First-principles data

| crystal | symmetry | method | remark | result | observed |
|---|---|---|---|---|---|
| Mg2CO3I2 | P321, No. 150 | HSE06 | - | calculated least direct gap 4.40 eV | - |
| HgRbCl2 | Cmmm, No. 65 | r2SCAN+rVV10 | - | density 4.02 g/cm³; energy above competing phases 195 meV/atom; cohesive energy 2.36 eV/atom | - |
| rubidium dibromoiodate (RbIBr2) | Pnma, No. 62 | DD-RSH-CAM with spin-orbit coupling | - | calculated band gap 4.0 eV | - |
| ScB2 | I41/amd | r2SCAN | - | formation energy -0.8 eV/atom | ScB2 (P6/mmm): formation enthalpy -63.3 kcal/mol, or -0.915 eV/atom (298 K) |
| PtNa2I6 | P312, No. 149 | r2SCAN+rVV10 | - | calculated Kane energy of the transition across the least direct gap 0.01 eV; calculated height of the onset of absorption above the band gap 0.19 eV | - |
| NdTlS2 | R-3m, No. 166 | HSE06 | 4f levels left out | calculated least direct gap 3.01 eV | - |
| CuKTe | P63/mmc, No. 194 | r2SCAN+rVV10 with independent particles and HSE06's gap | - | electronic permittivity by independent particles 6.16; spread of the onset of absorption between polarisations 1.78 eV; limiting solar efficiency of a film 500 nm thick 26.8 %; absorption coefficient at 589 nm 4.27 per μm | - |
| Mo2NiLi7O10 | P-1, No. 2 | harmonic phonons (r2SCAN, with PBEsol+U's Born charges) | - | lowest optical phonon at Γ (negative if imaginary) by r2SCAN 65 cm⁻¹; highest phonon at Γ without the LO shift by r2SCAN 815 cm⁻¹; lowest phonon among the waves that double the cell (negative if imaginary) by r2SCAN 46 cm⁻¹; most imaginary phonon (negative, or 0 if there is none) by r2SCAN 0 cm⁻¹; top of the phonon spectrum by r2SCAN 836 cm⁻¹; mean phonon frequency by r2SCAN 379 cm⁻¹ | - |
| LaHSe | P63/mmc | HSE06 | - | calculated least direct gap 2.93 eV | - |
| LaRh2P2 | P4/nmm | r2SCAN | - | formation energy -1.2 eV/atom | - |
| LiAlGeO4 | P6422 | r2SCAN+rVV10 | - | lowest optical vibration at Γ -56 cm⁻¹; highest vibration at Γ, with the longitudinal shift 1010 cm⁻¹ | - |
| HgLaI5 | Cm, No. 8 | HSE06+D3 | - | formation energy -1.1 eV/atom | - |
| cubic barium thorium oxide | - | HSE06 | - | net magnetic moment 0.0 μB/atom | - |
| Tl3MgBa | I-4m2, No. 119 | PBEsol | - | density 8.45 g/cm³; states at Fermi level 0.35 per eV per atom | - |
| Rh6LaGe4 | P-6m2, No. 187 | r2SCAN | - | highest vibration at Γ, without the longitudinal shift 249 cm⁻¹; lowest optical vibration 93 cm⁻¹; frequency of La in step with its own copies 111 cm⁻¹ | - |
| MgCa2N2 | Cmc21, No. 36 | r2SCAN | - | net magnetic moment 0.0 μB/atom | - |
| NaCl | F-43m | r2SCAN, for one domain at 0 K | - | size of the longitudinal piezoelectric coefficient d along c 0.0 pC/N | - |
| lithium gallium oxide (LiGaO2) | I41/amd, No. 141 | r2SCAN | - | hole mass in the heaviest direction 4.342 mₑ; holes' distance to the next band at their edge 0.03 eV | - |
| Hf2KS4 | P2/m, No. 10 | r2SCAN+rVV10, from the Fermi surface | - | mean plasma frequency 3.04 eV | - |
| BePdF4 | I-4 | r2SCAN | - | formation energy -2.4 eV/atom | - |
| RuLa2ON2 | Imm2, No. 44 | PBE | - | volume 15 Å³/atom | - |
| LaSb2O4I | P4/mmm, No. 123 | r2SCAN+rVV10 | - | calculated band gap 1.0 eV | - |
| Rb2Au | Fm-3m | r2SCAN | - | density 4.28 g/cm³; cohesive energy 1.82 eV/atom; states at Fermi level 0.63 per eV per atom | - |
| InTlPd4Na2 | P4/mmm, No. 123 | r2SCAN | - | volume 17 Å³/atom | - |